Computed values

Crystal & Case & Method & Remark & Dissociation energy at 0 K [eV] \\
\hline
gas-phase dissociation Mo(C2Me2)(CO)5⁻ (in loosely held pieces) → Mo(C2Me2)(CO)4⁻ + CO & C2Me2: 2-butyne & ωB97M-V//ωB97X-D3(BJ) & not checked against measurements & 0.89 \\
gas-phase dissociation NiF(iPr-amd)⁺ → Ni(iPr-amd) + F⁺ & iPr-amd: N,N'-diisopropylacetamidinato & ωB97M-V//ωB97X-D3(BJ) & not checked against measurements; a ground state's spin is unsure & 14.86 \\
gas-phase dissociation FeCpMe(CO)2⁻ → FeCpMe(CO)⁻ + CO & - & ωB97M-V//ωB97X-D3(BJ) & not checked against measurements; the double hybrid and the other functionals disagree & 0.37 \\
gas-phase dissociation PtHMe(cod)⁺ → PtHMe⁺ + cod & cod: 1,5-cyclooctadiene & ωB97M-V//ωB97X-D3(BJ) & not checked against measurements & 3.45 \\
gas-phase dissociation Hf(CF3)(NMe2)3⁺ (rearranged) → Hf(CF3)(NMe2)2 + NMe2⁺ (rearranged) & - & ωB97M-V//ωB97X-D3(BJ) & not checked against measurements & 4.06 \\
the gas-phase dissociation TiCl3(dmp)⁺ → TiCl2(dmp) + Cl⁺ & dmp: 3-dimethylaminopropyl & ωB97M-V//ωB97X-D3(BJ) & not checked against measurements; the ion is at best metastable & 8.27 \\
gas-phase dissociation SiMe3(hfac)⁺ (in loosely held pieces) → SiMe3⁺ + hfac & hfac: hexafluoroacetylacetonato & ωB97M-V//ωB97X-D3(BJ) & not checked against measurements & 2.26 \\
gas-phase dissociation MnCp(CO)(SMe2)⁺ → MnCp(SMe2) + CO⁺ & - & ωB97M-V//ωB97X-D3(BJ) & not checked against measurements; a ground state's spin is unsure & 9.75 \\
the gas-phase dissociation Y(OAc)3⁺ → Y(OAc)2 + OAc⁺ (rearranged) & - & ωB97M-V//ωB97X-D3(BJ) & not checked against measurements & 4.05 \\
the gas-phase dissociation MgCp(iPr)⁻ → Mg(iPr) + Cp⁻ & - & ωB97M-V//ωB97X-D3(BJ) & not checked against measurements; the ion is at best metastable & 1.70 \\
the gas-phase dissociation SbCl3(thf)⁺ → SbCl2(thf)⁺ + Cl & thf: tetrahydrofuran & ωB97M-V//ωB97X-D3(BJ) & not checked against measurements & 0.74 \\
Cr(CO)$_4$(NH$_3$)⁺ → Cr(CO)$_3$(NH$_3$)⁺ + CO (gas phase) & - & ωB97M-V//ωB97X-D3(BJ) & not checked against measurements; far from the other functionals; the double hybrid and the other functionals disagree; a ground state's spin is unsure & 0.50 \\